First-principles data

| formula | method | shortest interfacial C–W bond, adsorbate C to surface W [angstrom] | shortest interfacial H–W bond, adsorbate H to surface W [angstrom] | longest C–C bond in the adsorbed species [angstrom] | d(C–H) in the adsorbate [angstrom] |
|---|---|---|---|---|---|
| CH3CH2CHC on W(110) | rev-vdW-DF2 | 2.10 | 2.10 | 1.52 | 1.16 |